Simulation summary

Formula	Case	Theory	Remark	Result
clean Si-Co-Si trilayer-terminated CoSi2(111)	C atom (bonded to 3 H and C; one of 3 alike) of intact adsorbed tBuNH2, coverage 0.91 per nm²	RPBE ΔSCF on r2SCAN+rVV10 geometries	not checked against measurements; the hole is probably overscreened in this small cell	core-level C 1s binding-energy shift (relative to C bonded to 3 H and C in gaseous tBuNH2, after adding the adsorbate-free surface's work function) -0.19 eV
amorphous Al2O3 with 7.2 F atoms/nm²	C atom (bonded to 3 H, and to Al of the surface) of intact adsorbed AlMe3, coverage 0.90 per nm²	PBEsol ΔSCF on r2SCAN+rVV10 geometries	not checked against measurements; one small patch, and a learned potential made the glass; the surface is metastable, as it has a lower form; partly dissociated, with a bond stretched by over 18%; at best metastable, as a reacted form is lower; a bond of the surface opens	ΔBE(C 1s) vs. C bonded to 3 H and Al in AlMe3(g) 1.02 eV
clean Ge(100)-p(2×2) with buckled dimers	C atom (bonded to 2 O and C) of intact adsorbed acetic acid, coverage 0.78 per nm²	PBEsol ΔSCF on r2SCAN+rVV10 geometries	not checked against measurements; less sure, as electrons probably drifted into a level that the hole pulls down	ΔBE(C 1s) vs. C bonded to 2 O and C in AcOH(g) -2.03 eV
amorphous HfO2 between Ti3AlC(001) electrodes	C atom (bonded to 5 Ti at 2.06 to 2.10 Å and 1 Al at 2.07 Å; bonded to the added Al; 1.9 Å into the electrode from the electrode's outer plane) at Al on Ti's site (in the electrode's outer plane) in a stack	LAK ΔSCF on r2SCAN geometries	atoms' shifts narrowly missed their lab check; one small model of the interface; the stack's own moments are left out	C 1s CLS vs. the same atom with the defect absent 0.08 eV